hybrid DFT (HSE06) predicts that O on C's site in 3C-SiC in F-43m (3C polytype, charge +1, spin 1/2, about Td symmetry, nucleus: C with 4 Si at 1.89 Å, 5.53 Å from the atom with the most spin, mean of 8 alike) (remark: the cell is far too small for this state) has a smallest-magnitude principal value of the ¹³C hyperfine tensor of 13.4 MHz, a principal ¹³C hyperfine coupling constant of intermediate magnitude of 13.4 MHz, a largest-magnitude principal value of the ¹³C hyperfine tensor of 13.4 MHz and a part of the ¹³C hyperfine constant a_iso due to core-electron spin polarization of 0.41 MHz.
hybrid DFT (HSE06) gives the nitrogen-vacancy (NV) center in C in Fd-3m, no. 227 (charge -2, spin 1/2, about Cs symmetry, nucleus: C with 4 C at 1.53 to 1.55 Å, 2.45 Å from the atom with the most spin, mean of 2 alike, the higher in isotropic coupling's size of 2 such) a smallest-magnitude principal value of the ¹³C hyperfine tensor of 18.5 MHz, a principal ¹³C hyperfine coupling constant of intermediate magnitude of 18.8 MHz, a largest-magnitude principal value of the ¹³C hyperfine tensor of 26.2 MHz and a part of the ¹³C hyperfine constant a_iso due to core-electron spin polarization of -2.33 MHz.